First-principles data

TiYTa2O8 (C2) by DFT-PBEsol → average distance from the Ti site to its 8 nearest neighbors 2.211 Å